Simulation summary

B1 Mn1 O5 Sb1 (P3$_1$21) / PBE+U / length of lattice vector a: 6.786 Å / c-axis length: 7.277 Å
scandium indium nitride (Sc$_3$InN$_4$) (C2/m), +2% biaxial strain parallel to (001) / DFT-PBEsol / length of lattice vector a: 10.76 Å / cell parameter along the b axis: 3.267 Å / c-axis length: 5.470 Å / density ρ: 5.369 g/cm^3 / average nearest-neighbour interatomic distance: 2.214 Å / shortest bond length from In to its first coordination sphere: 2.285 Å